First-principles data

With RPBE, we obtain for a (121) slab of Hf<sub>3</sub>Cu<sub>4</sub>Si<sub>4</sub> (Immm, no. 71) (remark: on (121), next to Cu, Hf and Si) an energy of H2's fragments side by side in RPBE of -0.37 eV.